Computed values

With r²SCAN on r²SCAN+rVV10 geometries, we obtain for a surface Si atom (bonded to 3 Si, and to I of the adsorbate; 0.3 Å below the adsorbate-free surface's top heavy atom; one of 4 alike) beside reacted SiI4 (split into I2Si (on Si) and 2 × I (on Si)) on bare Si(100) p(2×2) surface with tilted dimers (adsorbed at a surface density of 0.85 × 10¹⁴ per cm²) (remark: other products may be lower) a ground-state Bader charge of Si of 0.37 e, an atoms-in-molecules (AIM) charge on Si with the core vacancy present and its charge counted of -0.83 e and a range of initial-state Si 2p3/2 core-level shifts among like atoms (max − min) of 0.19 eV. Calculations on a Si atom (in C3H8ClOSi; bonded to O, C and Cl, and to O of the surface) of the adsorbed product of the step O-Si(nPr)Cl2* + H2O → O-Si(nPr)Cl(OH)* + HCl (earlier: Si(nPr)Cl3 binds at O-H and loses Cl as HCl) on α-cristobalite SiO2(101) with 4.9 single silanols per nm² (coverage 0.61 per nm²) with r²SCAN on r²SCAN+rVV10 geometries (remark: the product may have lower forms) yield a ground-state Bader charge of Si of 3.02 e, an atoms-in-molecules (AIM) charge on Si with the core vacancy present and its charge counted of 2.65 e and a gain in QTAIM electron population of the adsorbate due to the core hole (exaggerates the charge transfer) of 0.22. With r²SCAN, we obtain for the F(C)-N(C) associate in 4H-carborundum (4H phase, 0 charge state, occupying two C sites, one coordinated by 4 Si at 1.89 Å and the other by 4 Si at 1.88–1.90 Å) a net Bader charge of one silicon atom located 1.7 Å from the centre of the defect of 1.96 e, a net Bader charge of one silicon atom located 2.1 Å from the centre of the defect of 2.81 e, a net Bader charge of one silicon atom located 2.3 Å from the centre of the defect of 2.29 e, a net Bader charge of one carbon atom located 2.5 Å from the centre of the defect of -2.69 e, a net Bader charge of one silicon atom located 2.6 Å from the centre of the defect of 1.90 e and a net Bader charge of one carbon atom located 2.8 Å from the centre of the defect of -2.76 e. With r²SCAN on r²SCAN+rVV10 geometries, we obtain for a surface Si atom (bonded to 4 N; 3.5 Å below the adsorbate-free surface's top heavy atom) beside reacted InMe3 (split into C2H6In (on N) and CH3 (on Si)) on a-Si₃N₄ with 4.3 NH₂/nm² and 4.3 NH/nm² (adsorbed at a surface density of 0.86 × 10¹⁴ per cm²) (remark: one small patch, and a learned potential made the glass; the surface is metastable, as it has a lower form; other products may be lower) a ground-state Bader charge of Si of 3.06 e and an atoms-in-molecules (AIM) charge on Si with the core vacancy present and its charge counted of 2.97 e.